Simulation summary

HISS gives the (100) surface of Y2Pd2In in P4/mbm (15.3 Å film) a computed VBM–CBM gap of 0.00 eV.
MS-PBEl predicts that BaPt2GeBi in P2_1/m, monoclinic has a DOS near EF (about ±0.2 eV) of 0.379 states/eV per atom.
hybrid DFT (HSE06) gives SrCaAg4Ge2S8 in P222 a computed VBM–CBM gap of 1.35 eV.
EV93 gives a neutral Ir-site vacancy (site 1 of 3) in Zn6AuIr5 in Immm, orthorhombic (24 atoms/cell) a DOS near EF (about ±0.4 eV) of 0.544 states/eV per atom.
DFT (r2SCAN) gives SnPtMg(10-10) surface in P-62m, hexagonal (film thickness 4.3 Å) (remark: doubtful) a DOS near EF (about ±0.2 eV) of 0.340 states/eV per atom.
DFT-PBEsol gives Cu2BaSb2Se6 in P-1, triclinic a computed largest eigenvalue gap in the neighborhood of the Fermi level of 0.317 eV and a computed HOMO-LUMO gap of 0.317 eV.
vdW-DF3-opt1 predicts that In4Ag2PdLa in R-3m, rhombohedral (remark: doubtful: it includes the strain energy of another functional's geometry) has an E_form of -0.32 eV per atom.
DFT-PBEsol predicts that ZnPd14As in Amm2, orthorhombic has a DOS near EF (about ±0.4 eV) of 1.172 states/eV per atom.
DFT-PBEsol predicts that RuTa2 in Fmmm, orthorhombic has a G_VRH of 74.42 GPa, a VRH-averaged elastic modulus E of 203.4 GPa, a Hill-averaged Poisson ratio of 0.367, a longitudinal sound speed in the polycrystalline material of 4.730 km s⁻¹, a polycrystalline transverse sound velocity of 2.169 km s⁻¹ and a Debye temperature derived from elastic moduli of 287.6 K.
DFT (r2SCAN) gives a (100)-oriented film of SnInAu2Ba (t ≈ 9 Å, outermost Au atoms replaced with Pt) a work function φ of 3.66 eV.
DFT-PBEsol gives Al4Ni2RhIr(110) surface in P4/mmm, tetragonal (film thickness 4.1 Å) a work function φ of 4.89 eV.
HSE12s predicts that a neutral Cu interstitial in Ge5Si2C in Cmm2 (32-atom cell) has a DOS near EF (about ±0.4 eV) of 0.095 states/eV per atom.
DFT-PBEsol gives a (010) film of MnFe3Co (about 8 Å thick (on the ordered crystal's own axes), with Ni for the outermost Mn) a magnetization M of 2.04 μB/atom.
DFT (r2SCAN) gives a neutral Pt-site vacancy (8-fold site) in Pt3ZrCa2Ge4 in P-4m2, tetragonal (30 atoms/cell) a DOS near EF (about ±0.4 eV) of 0.444 states/eV per atom.
DFT (r2SCAN) gives the (10-10) surface of Ba2NF in R-3m (3.4 Å film) an E_surf of 0.62 J m-2.
DFT-PBEsol gives Hg4CdSe3Te2(100) surface in Imm2, orthorhombic (film thickness 8.9 Å) an E_surf of 0.20 J m-2.